Simulation summary

We ran r2SCAN+SOC on the point defect Vac_Ta⁰ (site 3 of 7) in Ta13Cr3 [Amm2, No. 38] (32-atom host supercell, Ta-rich regime) (remark: doubtful: it includes the strain energy of another functional's geometry) and found that its formation energy E_f is 3.35 eV.

When the point defect Al_i⁰ in Y2NiAl8 [P4/mmm, No. 123] (relative to the pure elements, supercell of 33 atoms) is calculated with r2SCAN+rVV10 (remark: doubtful: it includes the strain energy of another functional's geometry), the formation energy E_f is 1.39 eV.

We ran SevenNet-l3i5 (machine-learned potential) on the point defect Vac_In⁰ in Sr3RhIn3Sn2 [P31m, No. 157] (relative to the pure elements, supercell of 27 atoms) and found that its formation energy E_f is 0.96 eV.

When the point defect H_i⁰ in RbAuS2O8 [P-1, No. 2] (relative to the pure elements, supercell of 36 atoms) is calculated with DFT-r2SCAN, the formation energy E_f is -0.39 eV.